First-principles data

ZrWO4 in P2_1/c, No. 14 was studied in DFT (r2SCAN), where its formation energy per atom equals -2.90 eV per atom. Zn2Nb2Se5 in P-3m1 (no spin) was studied in r2SCAN+rVV10, where its formation energy per atom equals -0.73 eV per atom. Sc7Ta2Al7 in Fmm2 was studied in DFT (r2SCAN), where its formation energy per atom equals -0.40 eV per atom. ZnAt2 in P-3m1, No. 164 was studied in DFT (r2SCAN), where its formation energy per atom equals -0.38 eV per atom. NiSi3 in P-3m1, No. 164 was studied in DFT (r2SCAN), where its formation energy per atom equals -0.26 eV per atom. Within DFT (r2SCAN), InPaO4 in P4122 is found to have a formation energy per atom of -3.00 eV per atom. Heusler Rh2MnGe was studied in r2SCAN+rVV10, where its formation energy per atom equals -0.60 eV per atom. Within r2SCAN+rVV10, Zn3TeO4Se2 in P4mm, No. 99 is found to have a formation energy per atom of -0.91 eV per atom.